At the r2SCAN level, ZrTiNb₃ intermetallic (Cmcm, No. 63) shows a Vzz(Zr) of 1.79 ×10²¹ V/m², an EFG asymmetry parameter η at the Zr site of 0.21, a magnitude of CQ(Zr) of 7.63 MHz, a max. NQR freq. (Zr) of 2.27 MHz, a Vzz(Ti) of -0.20 ×10²¹ V/m² and an EFG asymmetry parameter η at the Ti site of 0.55.

According to r2SCAN+rVV10, gallium protactinium bromide (GaPaBr₆) (C2/m, No. 12) has a volume per atom of 35.0 Å³ per atom.